Simulation summary

Within r²SCAN, CdPt$_2$Ga in Fmmm is found to have a lattice parameter along the a axis of 5.806 Å, a length of lattice vector b of 5.802 Å, a lattice parameter c of 7.547 Å, a crystal density of 14.95 g/cm3, an average nearest-neighbor distance of 2.788 Å and an avg. distance from Cd to its 12 NNs of 2.826 Å.
An arsenic atom occupying a selenium lattice site (As$_{\mathrm{Se}}$) in SiSSe in Cmmm (1 in 16) was studied in r2SCAN+D3(BJ), where its lattice parameter along the a axis equals 8.404 Å, its length of lattice vector b equals 10.04 Å, its lattice parameter c equals 3.514 Å, its ⟨d$_{NN}$⟩ (dopant site, 2-fold coordination) equals 2.358 Å and its volume change per atom equals -0.148 %.